Computed values

H-lanthanum orthoborate, temperature: 300 / r2SCAN / 4-phonon to total scattering rate ratio for heat-carrying modes (phonon BTE, r2SCAN, 300 K): 19 % / phonon MFP at 50% of cumulative κL at 300 K from the Boltzmann transport equation with r2SCAN: 10.2 nm